First-principles data

## InCoLa3 in P1, #1
DFT-r2SCAN results
magnetic moment: 0.00 Bohr magnetons per atom

## Sn2La5N2 in P4/mmm, #123
r2SCAN+rVV10 results
perceptual lightness L*: 71
redness (a*): 0.00
CIE b*: 1
CIELAB chroma C*: 1

## Fr2TlAlH6 in Fm-3m
DFT-r2SCAN results
E_form: -0.16 eV per atom

## Y2Rh3Ir2B4 in Fmmm
DFT-r2SCAN results
unscreened plasma frequency: 3.04 eV
r.m.s. Fermi speed: 3.67 ×10⁵ m/s
product of resistivity and mean free path: 21.3 ×10⁻¹⁶ Ω m²
lowest plasma frequency ωp: 2.48 eV
Drude plasma energy (maximum over directions): 3.58 eV
resistivity scaling figure of merit ρλ for the best axis: 16.3 ×10⁻¹⁶ Ω m²

## Li3Fr2Br5 in C2/m, #12
r2SCAN+rVV10 results
hole effective mass along c: 0.83 mₑ
mh* along b: 5.4 mₑ
effective mass of holes normal to the (100) plane: 7.0 mₑ

## FeMoO4 in C2
r2SCAN+U results
electron effective mass mn* (density of states): 5.4 mₑ
electron effective density of states (Nc) at 300 K: 3.2e+20 cm^-3
energy of the next same-spin conduction band above the lowest conduction band: 0.23 eV
hole mass: 45 mₑ
effective hole mass for density of states calculations: 19 mₑ
hole effective density of states (Nv) at 300 K: 2e+21 cm^-3

## WP4O13 in P-1, #2
r2SCAN+rVV10 results
Bader volume averaged over W sites: 8.5 Å3
Bader volume averaged over P sites: 3.0 Å3
Bader volume averaged over O sites: 15.4 Å3

## Zn2Au2La3Ge4 in Immm, #71
DFT-r2SCAN results
electron occupation of the 3d subshell per zinc atom: 9.9
Zn 3d-band center vs. EF (occupied states): -7.94 eV
electron occupation of the 4s subshell per germanium atom: 1.4
Ge 4s-band center vs. EF (occupied states): -9.06 eV
electron occupation of the 4p subshell per germanium atom: 3.3
Ge 4p-band center vs. EF (occupied states): -3.09 eV

## ordered FeRh2In0.5Al0.5 in P4/mmm, #123
DFT-r2SCAN results
remark: metallic, and in good metals electrons carry most of the heat
ratio of bulk modulus to shear modulus: 2.21
longitudinal elastic wave velocity (vl): 5.76 km s⁻¹
transverse speed of sound: 3.06 km s⁻¹
average speed of sound: 3.42 km s⁻¹
Debye characteristic temperature: 421 K
minimum lattice thermal conductivity: 1.1 W/m-K

## AlPdBa in P213, #198
DFT-r2SCAN results
electric field gradient Vzz at Ba: -3.05 ×10²¹ V/m²
ηQ(Ba): 0.00
Ba NQCC (absolute value): 17.4 MHz
highest NQR transition frequency for Ba: 8.72 MHz
electric field gradient Vzz at Pd: 11.3 ×10²¹ V/m²
ηQ(Pd): 0.00

## ZnFe2 in Cmcm, #63
r2SCAN with spin–orbit coupling results
spin magnetization μ₀M: 1.58 T

## Ga2La2Ca in P4/mbm, #127
DFT-r2SCAN results
electric field gradient Vzz at Ca: 3.36 ×10²¹ V/m²
ηQ(Ca): 0.00
Ca NQCC (absolute value): 3.31 MHz
highest NQR transition frequency for Ca: 0.710 MHz
electric field gradient Vzz at La: 14.6 ×10²¹ V/m²
ηQ(La): 0.32

## Sn2Co in Cmce, #64
DFT-r2SCAN results
mean Bader effective charge QB of Co: -0.41 e
mean Bader effective charge QB of Sn: 0.21 e

## Ba6Sb2PBr3 in C2/m, #12
r2SCAN+rVV10 results
Bader volume averaged over Ba sites: 30.9 Å3
Bader volume averaged over Sb sites: 57.8 Å3
Bader volume averaged over P sites: 45.2 Å3
Bader volume averaged over Br sites: 45.1 Å3

## Rb2PaPu2S6 in C2/m
r2SCAN+rVV10 results
Pa–S nearest-neighbor distance: 2.73 Å
Pu–S nearest-neighbor distance: 2.80 Å
Rb–S nearest-neighbor distance: 3.35 Å

## PS2 in P21, #4
r2SCAN+rVV10 results
single-crystal elastic constant C44: 10.1 GPa
single-crystal elastic constant C55: 14.6 GPa
single-crystal elastic constant C66: 4.7 GPa
single-crystal elastic constant C15: -2.7 GPa
single-crystal elastic constant C25: -1.5 GPa
single-crystal elastic constant C35: 7.0 GPa